Simulation summary

[r2SCAN+rVV10] C6H8Cl4N4Pt (C2/c): density of states effective mass for electrons = 6.5 m_0, conduction-band effective DOS at 300 K = 4.2e+20 cm^-3, E_CB2 − E_CB1 = 0.00 eV, hole eff. mass = 16 m_0, density-of-states mass md* for holes = 16 m_0, valence band effective density of states Nv at 300 K = 1.5e+21 cm^-3
[r2SCAN+rVV10] C21H13CdNO4 (P-1): density of states effective mass for electrons = 6.1 m_0, conduction-band effective DOS at 300 K = 3.8e+20 cm^-3, E_CB2 − E_CB1 = 0.00 eV, hole eff. mass = 7.3 m_0, density-of-states mass md* for holes = 6.6 m_0, valence band effective density of states Nv at 300 K = 4.3e+20 cm^-3
[r2SCAN+rVV10] Sb2OF8 (P2/c): density of states effective mass for electrons = 1.0 m_0, conduction-band effective DOS at 300 K = 2.5e+19 cm^-3, E_CB2 − E_CB1 = 0.11 eV, hole eff. mass = 37 m_0, density-of-states mass md* for holes = 19 m_0, valence band effective density of states Nv at 300 K = 2.1e+21 cm^-3
[r2SCAN+U] Mg2CrNb2O8 (C2/c): density of states effective mass for electrons = 8.2 m_0, conduction-band effective DOS at 300 K = 5.9e+20 cm^-3, separation between the lowest conduction band and the next one of the same spin = 0.22 eV, hole eff. mass = 15 m_0, density-of-states mass md* for holes = 9.0 m_0, valence band effective density of states Nv at 300 K = 6.7e+20 cm^-3